Task: estimate the HSE06 result for Ag on Si's site in diamond cubic Si in Fd-3m (charge -2, spin 1/2, about C1 symmetry, nucleus: Si with 4 Si at 2.36 to 2.37 Å, 7.64 Å from the atom with the most spin) (remark: the isotropic part lacks core polarization).
Answer: A_iso(²⁹Si) -30.3 MHz and ²⁹Si anisotropic hyperfine parameter b (with A∥ = a + 2b) -3.44 MHz